Simulation summary

When the 193Ir Mössbauer spectrum of AuIr2Mg6 [P-3m1] is calculated with r2SCAN, the Ir isomer shift δ (vs. Ir metal) is 0.47 mm/s.
When the 193Ir Mössbauer spectrum of IrNi2Hf3 [Cmmm] is calculated with r2SCAN, the Ir isomer shift δ (vs. Ir metal) is 1.64 mm/s.